Simulation summary

CuSnAsSe3 (space group P21/m); r2SCAN with spin–orbit coupling; valence-band spin splitting 0.00 meV; linear-in-k valence-band spin-splitting parameter 0.00 eV Å; magnitude of the conduction-band spin splitting 0.00 meV; coefficient α of the linear-in-k spin splitting in the conduction band 0.00 eV Å
Ni5Ir2Zn (space group Fmm2); r2SCAN; mean atomic volume 11.9 Å³/atom
MnNiRhPt (space group Pmmm); r2SCAN; E_f -0.33 eV atom⁻¹
tetragonal K₂MnV₂O₇ (space group #113); r2SCAN+U shifted to the HSE06 gap; long-wavelength refractive index 1.82; high-frequency dielectric constant ε_∞ 3.31; refractive index n (λ = 589 nm) 1.87; Δn(λ → ∞) 0.008; birefringence value (Δn) at λ = 589 nm 0.028; V-number 20
La3AtO7 (space group Cmcm); r2SCAN; mean atomic volume 16.3 Å³/atom
CsTi3O(PO4)(P2O7)2 (space group Cm); r2SCAN; shear modulus G 42.9 GPa; Young's modulus 112 GPa; Poisson ratio (ν) 0.31; crystal density 3.01 g/cm^3; B 93.1 GPa; universal anisotropy factor A_U 0.79
monoclinic MnFe₂Br₈ (space group #12); r2SCAN+U+rVV10; hole effective mass along [10−1] 27 m_0; hole effective mass along b 49 m_0
orthorhombic C₁₄H₈N₂O₈ (space group #41); r2SCAN+rVV10; energy above the convex hull 198 meV per atom; cohesion energy 5.46 eV atom⁻¹; crystal density 1.77 g/cm^3
orthorhombic Ca₂Cu₂Al (space group #71); r2SCAN; real relative permittivity (n² − k²) at 633 nm -12; dielectric loss factor ε″ at 633 nm wavelength 10
cubic ScNiCu₄ (space group #216); r2SCAN; C11 213 GPa; C12 110 GPa; C44 52.8 GPa
tetragonal WNi₁₂In₃ (space group #123); r2SCAN; E_f -0.06 eV atom⁻¹
monoclinic Ca₂NbMoO₆ (space group #14); r2SCAN+U; ΔE to next VB (same spin) 0.16 eV